{"compound": "LiSr2RuO6", "space_group": "I4/m", "system": "(100) surface, 8.2 Å film", "method": "r²SCAN", "mean distance to the nearest neighbour [Å]": 1.984, "shortest distance between two atoms [Å]": 1.742}
{"compound": "Ta2Pd(100)", "space_group": "P4/nmm, #129", "system": "8.2 Å thick film", "method": "r²SCAN", "mean distance to the nearest neighbour [Å]": 2.681, "distance between the film's outermost nuclei [Å]": 6.541, "shortest distance between two atoms [Å]": 2.627}
{"compound": "Ni2AgAl3(11-20)", "space_group": "P3m1, #156", "system": "6.9 Å thick film", "method": "r²SCAN", "mean distance to the nearest neighbour [Å]": 2.416, "distance between the film's outermost nuclei [Å]": 5.723, "shortest distance between two atoms [Å]": 2.299}
{"compound": "NaCd2InS4(100)", "space_group": "I-42m, #121", "system": "9.0 Å thick film", "method": "HSE", "mean distance to the nearest neighbour [Å]": 2.470, "distance between the film's outermost nuclei [Å]": 9.016, "shortest distance between two atoms [Å]": 2.385}
{"compound": "BaTa2O6(11-20)", "space_group": "P-31m, #162", "system": "10.7 Å thick film", "method": "r²SCAN", "mean distance to the nearest neighbour [Å]": 2.006, "distance between the film's outermost nuclei [Å]": 10.15, "shortest distance between two atoms [Å]": 1.797}
{"compound": "LaMn6Sn4Ge2(10-11)", "space_group": "P6/mmm, #191", "system": "8.1 Å thick film", "method": "GGA-PBEsol", "mean distance to the nearest neighbour [Å]": 2.613, "distance between the film's outermost nuclei [Å]": 6.920, "shortest distance between two atoms [Å]": 2.445}
{"compound": "TiVGe(001)", "space_group": "P4/nmm, #129", "system": "21.0 Å thick film", "method": "r²SCAN", "mean distance to the nearest neighbour [Å]": 2.564, "distance between the film's outermost nuclei [Å]": 18.66, "shortest distance between two atoms [Å]": 2.526}
{"compound": "La2Fe2Al2C(010)", "space_group": "C2/m, #12", "system": "10.5 Å thick film", "method": "r²SCAN", "mean distance to the nearest neighbour [Å]": 2.194, "distance between the film's outermost nuclei [Å]": 8.360, "shortest distance between two atoms [Å]": 1.729}
{"compound": "FePt(100)", "space_group": "C2/m, #12", "system": "13.0 Å thick film", "method": "GGA-PBEsol", "mean distance to the nearest neighbour [Å]": 2.576, "distance between the film's outermost nuclei [Å]": 10.86, "shortest distance between two atoms [Å]": 2.550}
{"compound": "KLiZnO2(100)", "space_group": "C2/m, #12", "system": "9.3 Å thick film", "method": "HSE", "mean distance to the nearest neighbour [Å]": 2.072, "distance between the film's outermost nuclei [Å]": 8.622, "shortest distance between two atoms [Å]": 1.726}
{"compound": "PdNiF6(10-10)", "space_group": "R-3, #148", "system": "4.3 Å thick film", "method": "r²SCAN", "mean distance to the nearest neighbour [Å]": 1.875, "distance between the film's outermost nuclei [Å]": 4.426, "shortest distance between two atoms [Å]": 1.755}
{"compound": "AuInBi", "space_group": "P63mc", "system": "(10-10) surface, 7.8 Å film", "method": "r²SCAN", "mean distance to the nearest neighbour [Å]": 2.792, "distance between the film's outermost nuclei [Å]": 5.771, "shortest distance between two atoms [Å]": 2.717}